Computed values

At the TASK level, a 2D slab of ZrSnS4 [C2/m, monoclinic] (1 layer) shows an electron affinity of 5.00 eV.

At the HSE06 level, neutral Sr_i in Sr2AuAl7 [P4mm, tetragonal] (40-atom cell) shows a density of states within about 0.4 eV of the Fermi level of 0.249 states/eV per atom.

According to PBEsol, neutral V_Ag (site 3 of 3) in Ba6Ag5Ga [C2/m, monoclinic] (24-atom cell, from the pure elements) has a defect formation energy of 0.44 eV.

According to revTPSS, the (100) surface of K2TlVSe4 [I-42m, tetragonal] (7.8 Å film) has an ionization potential of 5.57 eV.

At the r2SCAN level, the (110) surface of In2SbSe [P4/mmm, tetragonal] (14.8 Å film) shows a mean distance to the nearest neighbour of 2.892 Å, a distance between the film's outermost nuclei of 12.46 Å and a shortest distance between two atoms of 2.798 Å.

At the PBEsol level, the (0001) surface of Pt7Ag2 [P-31m, trigonal] (13.8 Å film) shows a theoretical band gap of 0.00 eV.

According to PBEsol, Mn2FeCo7 [P1] has a volume of 10.8 Å³ per atom.

At the HSE06 level, O_N (site 2 of 6) in ScGaAl4N6 [P3m1, trigonal] (1 in 24) shows a theoretical widest gap near the Fermi level of 3.241 eV, a theoretical gap between filled and empty levels of 0.459 eV, a net spin moment of the cell of 1 μB and a largest spin moment on one atom of 0.166 μB.

According to r2SCAN, the (10-10) surface of ZnRhF6 [R-3] (4.3 Å film) has an electron affinity of 8.80 eV.

According to HISS, the (100) surface of HfCoSi3 [Cmmm, orthorhombic] (7.6 Å film) has a work function of 4.79 eV.

According to MS0, the (110) surface of La5YAg4 [P4/mmm, tetragonal] (10.6 Å film) has a work function of 2.77 eV.

At the r2SCAN+D3(BJ) level, neutral Sn_Sb in La4SnSb2 [I-42d, tetragonal] (28-atom cell) shows a density of states within about 0.4 eV of the Fermi level of 0.825 states/eV per atom.

At the r2SCAN level, FeCo5Pd2 [P3m1, trigonal] (remark: without LO-TO splitting) shows a top optical phonon of 289 cm⁻¹.

According to HSE06, Sc2Zr3TiNb2C8 [C2/m, monoclinic] has a theoretical band gap of 0.00 eV.

At the r2SCAN+SOC level, Sn substituting for Ir in Mo3Ir [Pm-3n] (1 in 8) shows a density of states within about 0.4 eV of the Fermi level of 0.964 states/eV per atom.

According to rVV10, a 2D slab of ordered In0.25Ga0.75Se [Cm, monoclinic] (2 layers) has a hole mass (harmonic mean over directions) of 1.794 m_e.